Calculated properties

the transition state for diffusion of C into the Si-terminated C49-TiSi2(021) surface (axes a < c < b, 1.2 C atoms/nm², between its most stable site on the surface and that up to 2.37 Å deep) was studied in rev-vdW-DF2 (remark: the real surface would probably be partly covered by its own adatoms), where its height of C relative to the top atomic plane of the clean surface equals -0.01 Å, its r(C–nearest Si) equals 1.89 Å, its r(C–nearest Ti) equals 2.02 Å and its Bader effective charge of C equals -1.48 e.